Task: estimate the HSE06 ΔSCF on r2SCAN geometries result for a Zn atom (neighbours O at 2.00, 2.01, 2.03, 2.03 and 2.17 Å; nearest metal In at 3.04 Å; 2.41 Å from the defect) at interstitial H (charge +1; as a hydroxyl; nearest metals Zn at 2.3 Å, Zn at 2.4 Å, Zn at 2.5 Å, In at 2.5 Å and In at 2.7 Å) in InGaZnO<sub>4</sub> in the amorphous phase (remark: not checked against measurements; a learned potential made the glass; without the cell's charged background, about 0.2 eV higher per unit of positive charge).
Answer: XPS chemical shift ΔE<sub>b</sub> of the Zn 2p level relative to its mean in the defect-free film -0.20 eV

Q: What does LAK on r2SCAN geometries give for a Zn atom (bonded to 4 O; 3.64 Å from the defect) at an O vacancy holding two H (charge +2; as one H on metal and a hydroxyl; the missing O was bonded to 2 Ga and 1 Zn; nearest metals Ga at 1.7 Å, Ga at 2.1 Å, Zn at 2.2 Å, Zn at 3.3 Å and Zn at 3.5 Å) in amorphous ternary oxide containing gallium and zinc in a mole ratio of 1 to 1 (remark: such values missed their lab check; a learned potential made the glass)?
A: The nuclear quadrupole coupling constant C_Q of ⁶⁷Zn is 22.9 MHz.